Crystal, System, Theory, Remark, Result
amorphous In-Ga-Zn-O (In:Ga:Zn = 2:1:1), "In atom (bonded to 6 O; 3.15 Å from the defect) at interstitial H (charge -1; as H on metal; nearest metals In at 1.8 Å, In at 1.9 Å, Zn at 2.7 Å, Zn at 3.0 Å and In at 3.2 Å)", r2SCAN, "not checked against measurements; a learned potential made the glass; usually not the lowest form at this charge; without the cell's charged background, about 0.2 eV higher per unit of positive charge; with the core hole its sign may differ", "In 1s BE shift (initial state only) vs. mean In BE of the defect-free film 0.24 eV; In 1s BE shift (initial state only, same atom, defective minus pristine) 0.21 eV"
(111) face of TiN with NH filling all positions of the missing next nitrogen layer, "surface Ti atom (bonded to 3 N, and to O of the adsorbate; 0.7 Å above the adsorbate-free surface's top heavy atom) beside adsorbed atomic O, adsorbed at an areal density of 1.08/nm²", r2SCAN on r2SCAN+rVV10 geometries, an idealized termination; a bond of the surface opens, "Ti Bader charge (ground state) 2.04 e; Bader charge on Ti in the core-hole state, including the charge of the hole 1.79 e"
InGaZnO₄ with an amorphous structure, "O atom (bonded to 1 In, 2 Ga and 1 Zn; 3.53 Å from the defect) at an O vacancy with one H 3.5 Å away (charge -1; as H on metal; the missing O was bonded to 3 In and 1 Ga; the metals nearest to the vacant site are In at 1.6 Å, In at 1.8 Å, In at 2.2 Å, Zn at 3.5 Å and Ga at 3.6 Å)", r2SCAN, "such values missed their lab check; a learned potential made the glass; metals trap two of the electrons, and in HSE06 such forms are almost never as stable as charge +1", electric quadrupole coupling constant C_Q of the O-17 nucleus -2.40 MHz; η (EFG) 0.77
In-Zn-O in the amorphous phase (In:Zn at. ratio 2:1), "O atom (neighbours In at 2.06 Å (which has 5 O), In at 2.17 Å (6 O), In at 2.25 Å (6 O), In at 2.30 Å (5 O)), sample 7, generated by quenching, no defect introduced, smeared by 1 eV, energy axis anchored to the peak position measured for ZnO", r2SCAN with a full core hole, such values missed their lab check; a learned potential made the glass, leading-edge position of the O K-edge XAS at σ_abs = 0.25 Mb 531.61 eV; spectral centroid Ec of the oxygen K-edge absorption in the range 528 to 548 eV 538.48 eV; oxygen K-edge absorption peak energy (1st of 3 peaks) 533.4 eV; energy position of oxygen K-edge XANES peak 2 of 3 538.6 eV; O K-edge XANES peak position (peak 3 of 3) 545.1 eV
wet-etch step in which HF in water breaks the W-O bond of the WO₃ cluster model WO₂(OH)-OWO₂OH, "1 further explicit water, [etchant] = 1 M, path with the metal binding the incoming group first", LC-ωPBE-D3(BJ)/SMD//B3LYP-D4, "this method missed its lab check; the change with temperature is unreliable; the vibrations don't confirm a saddle; the metal has fewer neighbors than in many solids, so may react far more easily than its film; the metal may hold too few waters; ωB97M-V's barriers on metals are below measured ones; forms with a further bridge, which can be much lower, were left out", "log10 k (Eyring, per bond, k in s⁻¹, 80 °C, 1 M etchant) 5.0"
H₃PO₄-assisted hydrolysis of the Si–O bond in SiF₃–OPO(OH)₂ (PSG cluster model) in aqueous solution, "microsolvated by 3 extra waters, 1 mol/L etchant, associative route", r2SCAN-D4/SMD//B3LYP-D4, this method missed its lab check, "Gibbs energy of activation at 25 °C taken as the largest increase from the reactants or any preceding minimum on or off the reaction path 34.1 kJ/mol; log10 k (Eyring, per bond, k in s⁻¹, 25 °C, 1 M etchant) 6.8"
a bilayer of ZrSSe (S-Zr-Se from the bottom) on PtSe2 in AbC BaC stacking, "sites lettered from the bottom, anions in capitals, strained to a common lattice", HSE06 on r2SCAN+rVV10 geometries, not checked against measurements, computed Eg 1.1 eV
"*Si₃H₈ → *SiH₃SiH₂ + *SiH₃ on CoSi(100) (Co/Si-terminated, Si precoverage 13.7 nm⁻²)", simulation cell of 1.17 nm² in the surface plane, RPBE//rev-vdW-DF2, "the reactant is unbound in this method, so this means little", energy barrier for the surface reaction from the adsorbed initial state 1.27 eV
atomic H adsorbed on Rh(111) precovered with 1.9 hfac per nm², "1.57 nm² cell, hfac: hexafluoroacetylacetonate", r2SCAN+rVV10//rev-vdW-DF2, the same calculation in rev-vdW-DF2 missed its lab check on clean surfaces; the slab's lower magnetic state isn't used, energy of formation from H₂(g) -0.56 eV
Ga₂O₃ with an amorphous structure, "O atom (of a hydroxyl; neighbours Ga at 1.85 Å (which has 4 O), Ga at 1.93 Å (5 O); H at 1.021 Å; 1.02 Å from the defect) at interstitial H (charge +1; as a hydroxyl; nearest metals Ga at 2.3 Å, Ga at 2.3 Å, Ga at 2.5 Å, Ga at 2.5 Å and Ga at 3.1 Å), 1 eV broadening, energies calibrated against the measured ZnO peak", LAK with a full core hole on r2SCAN geometries, not checked against measurements; a learned potential made the glass, "O K-edge absorption intensity at the top of peak 1 of 4 (as a cross section) 0.73 Mb; σ_peak (O K-edge, 2nd of 4 peaks) 0.99 Mb; O K-edge absorption cross section at the 3rd of 4 peaks 1.24 Mb; σ_peak (O K-edge, peak 4 of 4) 0.47 Mb"
clean MgO(100), "ordered monolayer of the amine C6H7N (R-NH2 → RNH2*, R = phenyl), 2-molecule cell, 3.25 molecules/nm²", optB88-vdW on rev-vdW-DF2 geometries, this kind of calculation missed its lab check; such changes were mostly too negative, "work function change upon coating (vacuum level shift, no band bending) -0.61 eV"
Ge(001)–GeO₂ interface, added F atom (bonded to 1 Ge at 1.73 Å; 0.7 Å into the amorphous GeO2 from the interface) at a Ge dangling bond (backed by two Ge and one O) with added F (charge 0; 0.1 Å into the Ge from the interface) in a stack, r2SCAN ΔSCF on HSE06 geometries, atoms' shifts narrowly missed their lab check; one small model of the interface, Ge-VBM-referenced F 1s binding energy Eb with single-line calibration to experiment 684.17 eV